First-principles data

compound, space group, method, result
triclinic ZnF6, P-1, r2SCAN+rVV10, highest phonon frequency 882 cm-1; highest longitudinal phonon frequency at gamma 878 cm-1
orthorhombic Sr3Al2P4, Pnnm, r2SCAN+rVV10, highest phonon frequency 442 cm-1; highest longitudinal phonon frequency at gamma 442 cm-1; mean phonon frequency 214 cm-1; Debye temperature of the mean phonon frequency 411 K; widest phonon gap 0 cm-1; zero point energy 39.8 meV/atom